compound	symmetry	case	method	remark	result
CrCu4Se4	I-42m	In-on-Cr substitution (InCr), sublattice concentration 1/4	r2SCAN	-	D(E) averaged from about 0.4 eV below to about 0.4 eV above E_F 0.389 states/eV per atom; spin polarisation near the Fermi level 58.13 %; net spin magnetization integrated over the cell 5.409 μ_B; largest local spin magnetic moment μ_spin 2.983 μ_B
Zn6RuCa2(0001)	P-3m1	11.6-Å-thick slab	LDA	-	D(E) averaged from about 0.2 eV below to about 0.2 eV above E_F 0.480 states/eV per atom
Cu2CaSi(10-10)	P63/mmc	3.5-Å-thick slab	r2SCAN	-	specific surface energy 1.46 J m-2
Ni2TaP2	-	(11-20) film, film thickness ~15 Å, plane indexed on the ordered lattice, Ru replacing the outermost Ni atoms	HSE06	-	calculated E_g 0.00 eV
FeCu2Al4	I4/mmm	Si substituting for Al, 1 in 20	PBEsol	-	energy of substitution -0.06 eV
ZrSrO3(001)	C2/c	5.5-Å-thick slab	HLE16	-	CBM depth below vacuum 2.71 eV
ordered Y3In0.75Al0.25	P4/mmm	neutral antisite In on the Y sublattice (InY) (site 5 of 5), supercell size: 32 atoms	PBEsol	-	D(E) averaged from about 0.4 eV below to about 0.4 eV above E_F 1.106 states/eV per atom
Bi2ZnBa2	C2/c	S-on-Bi substitution (SBi), sublattice concentration 1/12	r2SCAN	-	energy of substitution -0.95 eV
W7TaAs8	Cm	-	vdW-DF2	doubtful: it includes the strain energy of another functional's geometry	formation enthalpy 0.30 eV atom⁻¹
Sn3Ge2Si(010)	Cm	4.3 Å layer with hydrogen surface passivation	r2SCAN	-	CBM depth below vacuum 3.11 eV
SnCuCa(100)	P4/nmm	6.7-Å-thick slab	PBEsol	-	calculated E_g 0.00 eV
AlCoIr2(11-20)	P3m1	5.4-Å-thick slab	r2SCAN	doubtful	workfunction 4.69 eV
MgRa2F6(100)	I4/mmm	8.2-Å-thick slab	HSE12	-	IP 8.98 eV
moncheite (PtTe2)	-	B-on-Pt substitution (BPt), sublattice concentration 1/18	PBEsol	-	D(E) averaged from about 0.4 eV below to about 0.4 eV above E_F 0.369 states/eV per atom
ordered Zr0.8Ti0.2C(110)	I4/mmm	6.9-Å-thick slab	PBEsol	-	specific surface energy 1.78 J m-2
In2MgSr3	P2/m	-	HSE06	-	D(E) averaged from about 0.4 eV below to about 0.4 eV above E_F 0.576 states/eV per atom